{"formula": "monoclinic ZrO2(-111), hydroxylated (4.5 bridging OH per nm²)", "case": "bis(ethylcyclopentadienyl)ruthenium adsorbed on a full inhibitor layer of ethanol (bound by EtOH + OH* → C2H5O* + H2O; 4.5 per nm²), less one molecule per cell,, lateral cell area: 1.33 nm²", "xc": "transition-state theory on ωB97M-V//r2SCAN+rVV10", "remark": "not checked against measurements; with estimated vibrations", "Arrhenius activation energy of molecular desorption (250 °C) [eV]": 0.94, "log10 of the rate constant of molecular desorption in s⁻¹ (150 °C)": 7.0, "log10 of the rate constant of molecular desorption in s⁻¹ (250 °C)": 9.2, "log10 of the rate constant of molecular desorption in s⁻¹ (350 °C)": 10.6}
{"formula": "single Mo atom on a freestanding hexagonal-phase SiO2 bilayer, pristine", "xc": "rev-vdW-DF2 on r2SCAN+rVV10 geometries", "remark": "the same calculation in r2SCAN+rVV10 missed its lab check", "binding energy (at its deepest site, against the free atom, positive if bound) [eV]": 0.18, "energy relative to the free atom (at the transition state for passing through) [eV]": 0.97}
{"formula": "amorphous TiO2 surface bearing 4.1 OH groups per nm²", "case": "reaction Ru(acac)3 → Ru(acac)2* + acac* (Ru(acac)3 = tris(acetylacetonato)ruthenium), 1.46 nm² surface unit cell, gas-phase pressure of 10 Pa", "xc": "transition-state theory on HSE06-D3(BJ)//r2SCAN+rVV10", "remark": "r2SCAN+rVV10 missed its lab check on sticking probabilities; a lower, reacted state exists; one patch of a glass that a learned potential made; with estimated vibrations", "log10 of the rate constant of the reaction from the adsorbed state in s⁻¹ (250 °C)": -2.3}
{"formula": "Hf2Si2O5N2 glass", "case": "reaction Si-N + H2O → Si-OH + H-N of one molecule with one Si-N bond, at one 1.69 Å bond picked as typical, with the attacked Si bonded to 2 O and 2 N, and the leaving N to 3 Si at angles of 120° and 151° to the bond, with the molecule beside it, before it reacts", "xc": "r2SCAN+rVV10", "remark": "a learned potential made the glass; other bonds change too", "distance from the attacked Si to the leaving N [Å]": 1.69, "distance from the attacked Si to the molecule's O [Å]": 4.66, "distance from the molecule's O to the transferred H [Å]": 1.01, "distance from the leaving N to the transferred H [Å]": 3.49}
{"formula": "wurtzite GaN with La on 8.33% of the cation sites", "case": "(0001) film at +3% biaxial strain, one quasi-random Ga44La4N48 cell, uniform polarization reversal through the layered hexagonal structure", "xc": "r2SCAN+rVV10", "remark": "this method missed its lab check; real films switch at far lower fields", "intrinsic coercive field from the path's steepest slope (forward) [MV/cm]": 32.5, "intrinsic coercive field from the path's steepest slope (backward) [MV/cm]": 32.3}
{"formula": "pristine (010) facet of Pnma NiSi (smallest lattice constant b)", "case": "Br atom (in Br3Si; bonded to Si; one of 2 alike) of reacted SiBr4 (split into Br3Si (on Ni and Si) and Br (on Si)), adsorbed at a surface density of 0.89 × 10¹⁴ per cm²", "xc": "r2SCAN ΔSCF on r2SCAN+rVV10 geometries", "remark": "not checked against measurements; the thin slab distorts; the surface is metastable, as it has a lower form; other products may be lower", "core-level Br 3d5/2 binding-energy shift (relative to Br bonded to Si in gaseous SiBr4, after adding the adsorbate-free surface's work function) [eV]": -2.12, "initial-state part of the Br 3d5/2 shift (relative to Br bonded to Si in gaseous SiBr4, after adding the adsorbate-free surface's work function) [eV]": -0.19, "final-state (screening) part of the Br 3d5/2 shift (relative to Br bonded to Si in gaseous SiBr4, after adding the adsorbate-free surface's work function) [eV]": -1.93}
{"formula": "an O vacancy in amorphous In-Ga-Zn oxide (In:Ga:Zn = 2:1:3)", "case": "162-atom sample no. 3, Fermi level at the conduction band minimum, against ½O2", "xc": "r2SCAN", "remark": "a learned potential made the glass; not checked against measurements; a lower path may be missing", "lowest formation energy plus long-range migration barrier (charge +2) [eV]": 2.78}
{"formula": "wz-AlN:Be,Hf with 4.17% Be and 4.17% Hf as percentages of all cation sites", "case": "stress-free, one Al44Be2Hf2N48 SQS, most favourable unconstrained ferroelectric reversal path identified in a cell of 48 f.u.", "xc": "r2SCAN+rVV10", "remark": "not checked against measurements", "switching barrier [meV per formula unit]": 83.6}
{"formula": "pristine TiN(100)", "case": "reaction Mo(PhEt)2 → C16H19Mo* + H* (by C-H scission, on the surface's metal atoms; Mo(PhEt)2 = bis(ethylbenzene)molybdenum) at a full inhibitor layer of butanethiol (bound by BuSH → C4H9S* + ½ H2; 5.6 per nm²), less one molecule per cell,, 1.78 nm² surface unit cell, gas-phase pressure of 10 Pa", "xc": "transition-state theory on r2SCAN+rVV10", "remark": "not checked against measurements; a structure isn't fully relaxed; from a constrained structure, not a true saddle; its electronic state is in doubt; the final products' energy is unknown; the reference layer relaxed to a lower form; with estimated vibrations", "log10 of the net rate per site in s⁻¹, ignoring competing reactions (150 °C)": -34.5, "log10 of the net rate per site in s⁻¹, ignoring competing reactions (250 °C)": -28.2, "log10 of the net rate per site in s⁻¹, ignoring competing reactions (350 °C)": -24.0}
{"formula": "a-Si3N4 with 4.3 NH2/nm² and 4.3 NH/nm²", "case": "reaction [CH3O3S]* + HfCp(NMe2)3 → NMe2* + [CH3O3S]Hf(C5H5)(NMe2)2 (HfCp(NMe2)3 = (cyclopentadienyl)tris(dimethylamido)hafnium) at a full inhibitor layer of methanesulfonic acid (bound by MeSO3H + NH2* → CH3SO3* + NH3; 3.4 per nm²), 1.16 nm² surface unit cell, gas-phase pressure of 10 Pa", "xc": "transition-state theory on ωB97M-V//r2SCAN+rVV10", "remark": "not checked against measurements; from a constrained structure, not a true saddle; its edge-sharing tetrahedra may be unusually reactive; one patch of a glass that a learned potential made; the final products' energy is unknown; the slab has a lower form; with estimated vibrations", "log10 of the net rate per site in s⁻¹, ignoring competing reactions (150 °C)": -41.4, "log10 of the net rate per site in s⁻¹, ignoring competing reactions (250 °C)": -34.3, "log10 of the net rate per site in s⁻¹, ignoring competing reactions (350 °C)": -29.5}
{"formula": "SiO2/Si(001) structure after nitridation", "case": "Si atom (bonded to 1 O at 1.68 Å and 3 Si at 2.32 to 2.36 Å; 1.2 Å into the Si from the interface) in a stack", "xc": "r2SCAN ΔSCF on HSE06 geometries", "remark": "atoms' shifts narrowly missed their lab check; one small model of the interface; the frozen core made Si's shifts 12% too large in test molecules", "core-level Si 2p binding-energy shift (relative to the mean line inside the Si) [eV]": 0.80}
{"formula": "(101)-oriented alpha-cristobalite SiO2 with 4.9 Q3 Si-OH surface sites per nm²", "case": "band of the Hf-O stretch of OH bonded to Hf (mixed with the motion of the slab's own bonds; the highest in wavenumber of 3 such; one mode per cell) at the reacting site before the step Hf-O-H* + SiCl4 → Hf-O-SiCl3* + HCl (earlier: HfCl4 binds at O-H and loses Cl as HCl, then H2O replaces the grafted group's Cl with OH, releasing HCl (three times)), lateral cell size 1.6 nm²", "xc": "r2SCAN+rVV10", "mean length of the stretching bonds [Å]": 1.916, "Cartesian force constant between the bond's two atoms (along the bond) [eV/Å²]": 25.2}
{"formula": "SiF2N(CH3)2* → N(CH3)2* + SiF2* on Si-terminated CoSi2(111)", "xc": "rev-vdW-DF2", "remark": "this method missed its lab check", "activation barrier from the adsorbed reactant [eV]": 0.93}
{"formula": "[CoCl3(OH)(H2O)2]⁻ anion in water", "case": "octahedrally coordinated, singlet spin state", "xc": "B3LYP-D4/C-PCM with no outer waters", "remark": "a closed shell was kept, though an open one is lower", "shortest bond length from Co to Cl [Å]": 2.254, "longest bond length from Co to Cl [Å]": 2.323, "bond length from Co to hydroxide [Å]": 1.881, "bond length from Co to water [Å]": 2.000}
{"formula": "gas-phase dissociative electron attachment e⁻ + TeH(NMe2) → TeH + NMe2⁻", "xc": "CCSD(T)//ωB97X-D3(BJ)", "remark": "not checked against measurements", "thermochemical threshold energy at 0 K [eV]": 1.19}
{"formula": "Al(Me-amd)I* → AlI* + Me-amd* on the Al/Ir-terminated IrAl(110) surface", "case": "Me-amd: N,N'-dimethylacetamidinate", "xc": "rev-vdW-DF2", "remark": "this method puts whole depositions too far uphill", "reaction energy (each species adsorbed separately) [eV]": 0.36}
{"formula": "a-In-Ga-O (cation ratio In:Ga = 2:1)", "case": "O atom (bonded to 3 In and 1 Ga at 1.83 to 2.60 Å) (the lower in coupling of 2 such), quenched structure 2, no defects", "xc": "r2SCAN with semicore states", "remark": "such values missed their lab check; a learned potential made the glass", "quadrupole coupling C_Q of ¹⁷O [MHz]": -3.94}
{"formula": "polar Pca2₁ phase of Hf0.5Zr0.5O2 with 6.25 cat.% Sr and compensating vacancies on 3.12% of O sites", "case": "(001) layer biaxially strained by -2%, one Hf15Zr15Sr2O62 quasirandom cell, no configurational averaging", "xc": "r2SCAN", "remark": "not checked against measurements", "calculated band gap (counting any defect levels) [eV]": 4.16}
{"formula": "a-InGaZnO4 obtained at a quenching rate of 3 K ps⁻¹", "case": "O atom (bonded to 1 In and 2 Ga; 2.62 Å from the defect) at an O vacancy (charge +2; the missing O was bonded to 1 In and 2 Ga; nearest metals Ga at 2.2 Å, In at 2.5 Å, Ga at 2.7 Å, Ga at 3.2 Å and In at 3.7 Å)", "xc": "r2SCAN", "remark": "such values missed their lab check; a learned potential made the glass; includes a lasting rearrangement of the glass", "quadrupole coupling C_Q of ¹⁷O [MHz]": 5.34, "field-gradient asymmetry η": 0.14}
{"formula": "gas-phase dissociative electron attachment e⁻ + B(OMe) → B + OCH3⁻", "xc": "r2SCAN-D4//ωB97X-D3(BJ)", "remark": "not checked against measurements", "thermochemical threshold energy at 0 K [eV]": 4.66}
{"formula": "Cl-atom loss on electron ionization of gaseous ZrCl4(PH3) (products: ZrCl3(PH3)⁺ + Cl + 2 e⁻)", "xc": "B2GP-PLYP-D3(BJ)//ωB97X-D3(BJ)", "remark": "not checked against measurements", "thermochemical threshold energy at 0 K [eV]": 11.13}
{"formula": "gas-phase reaction GaEt3(NH2Me) → GaEt3 + MeNH2", "xc": "a collision-limit estimate on ωB97M(2)//PBE0-D3(BJ)", "remark": "not checked against measurements", "log10 of an upper bound on the high-pressure rate constant in s⁻¹ (200 °C)": 9.4, "log10 of an upper bound on the high-pressure rate constant in s⁻¹ (300 °C)": 10.9, "log10 of an upper bound on the high-pressure rate constant in s⁻¹ (400 °C)": 12.0}
{"formula": "gas-phase DEA reaction GaH2Cl + e⁻ → GaH2⁻ + Cl", "xc": "B2GP-PLYP-D3(BJ)//ωB97X-D3(BJ)", "remark": "not checked against measurements", "thermochemical threshold energy at 0 K [eV]": 3.47}
{"formula": "gaseous TMCTS⁺", "case": "doublet, cation of: 2,4,6,8-tetramethylcyclotetrasiloxane", "xc": "ωB97X-D3(BJ)", "shortest C-H bond length [Å]": 1.097, "longest C-H bond length [Å]": 1.102, "shortest Si-C bond length [Å]": 1.833, "longest Si-C bond length [Å]": 2.170, "shortest Si-H bond length [Å]": 1.470, "longest Si-H bond length [Å]": 1.480}
{"formula": "gas-phase reaction MoF4(OH) → MoF3(OH) + F", "xc": "ωB97M(2)//PBE0-D3(BJ)", "bond dissociation enthalpy at 298 K [kJ/mol]": 426.1}
{"formula": "cleavage of surface-bound AlH into adsorbed Al and H atoms on the Al-terminated (100) facet of RuAl", "xc": "harmonic transition-state theory on r2SCAN+rVV10//rev-vdW-DF2", "remark": "the same calculation in rev-vdW-DF2 missed its lab check on barriers", "log10 of the forward rate constant in s⁻¹ (200 °C)": 2.8, "log10 of the forward rate constant in s⁻¹ (300 °C)": 4.5, "log10 of the forward rate constant in s⁻¹ (400 °C)": 5.7, "log10 of the backward rate constant in s⁻¹ (300 °C, per site at unit coverages)": 8.9}
{"formula": "β-Ga2O3:Ta (C2/m, [Ta] = 6.3×10²⁰ cm⁻³, on 1.67% of Ga sites)", "case": "r2SCAN cell dimensions of the dopant-free crystal, periodic neutral dopants on 6-coordinate sites with O ligands, spin-orbit effects excluded", "xc": "LAK on r2SCAN geometries", "remark": "not checked against measurements", "shift on doping of the lowest level into which the conduction band edge splits (majority spin) [eV]": -0.081, "spectral weight of the lowest level into which the conduction band edge splits (majority spin) [%]": 52, "shift on doping of the second-lowest level into which the conduction band edge splits (majority spin) [eV]": 0.106, "spectral weight of the second-lowest level into which the conduction band edge splits (majority spin) [%]": 47}
{"formula": "layered h-AlN (constrained flat) doped with 2.08 cat.% Zn and with O on 2.08% of the anion sites", "case": "zero external stress, random alloy modelled by one Al47ZnN47O SQS", "xc": "r2SCAN+rVV10", "mean Bader charge of Al [e]": 2.53, "mean Bader charge of Zn [e]": 1.19, "mean Bader charge of N [e]": -2.52, "mean Bader charge of O [e]": -1.74}
{"formula": "F-43m InP host with carbon incorporated at 3.12% of the phosphorus lattice positions (6.1×10²⁰ cm⁻³)", "case": "neutral dopants in a periodic supercell, lattice constants fixed at the undoped r2SCAN+rVV10 values, without SOC", "xc": "TASK on r2SCAN geometries", "remark": "the same calculation in HSE06 missed its lab check", "calculated change in the band gap on doping (between the host-like band edges) [eV]": -0.158}
{"formula": "ionization equilibrium [Co(C2H4NO2)(H2O)4]⁺ ⇌ H⁺ + [Co(C2H4NO2)(OH)(H2O)3] in aqueous media", "case": "ligand, in any protonation state: glycinate", "xc": "r2SCAN-D4/SMD//B3LYP-D4 with 12 explicit outer waters", "remark": "the same calculation in ωB97M-V/SMD missed its lab check; the method's mean absolute error on like measurements is 2.6 log units", "pKa at 25 °C": 6.3}
{"formula": "alpha-Al2O3", "sg": "R-3c", "case": "Nb on Al's site, with the pure elements as reservoirs", "xc": "r2SCAN with HSE06 band edges", "remark": "not checked against measurements", "formation energy with Fermi level in mid gap [eV]": 4.04, "most stable charge with Fermi level in mid gap [e]": 1}
{"formula": "H2* on Rh(211)", "xc": "detailed balance with unit sticking on RPBE//rev-vdW-DF2", "remark": "the same calculation in rev-vdW-DF2 missed its lab check on binding energies", "log10 of the desorption rate constant in s⁻¹ (200 °C)": 10.5, "log10 of the desorption rate constant in s⁻¹ (300 °C)": 11.1, "log10 of the desorption rate constant in s⁻¹ (400 °C)": 11.5}